Calculated properties

Within r2SCAN shifted to the HSE06 gap, orthorhombic Y2W3O12 is found to have an energy at which direct absorption first reaches 1 per micrometre of 6.27 eV, a computed energy difference ΔE (absorption onset minus band gap) of 0.10 eV, an energy at which direct absorption first reaches 10 per micrometre of 6.46 eV, an α_direct at λ = 589 nm of 0.00 per μm and an ideal solar cell efficiency for a 0.5 μm thick absorber with direct absorption only of 0.0 %.
Within DFT-r2SCAN, Cs3K(O2)3 (R-3c) is found to have a Fermi-level density of states of 1.04 per eV per atom.